Simulation summary

- orthorhombic Ga1 Si2 Ta5 (space group Fmmm, orthorhombic), Sn_Ga, site fraction 1/4: HSE (remark: doubtful: it includes the strain energy of another functional's geometry) substitution energy 1.05 eV
- Sb1 Sc1 Se1 Te2, Bi_Se in a sheet, site fraction 1/4: r2SCAN+rVV10 calculated widest gap near the Fermi level 0.786 eV, calculated gap between filled and empty levels 0.000 eV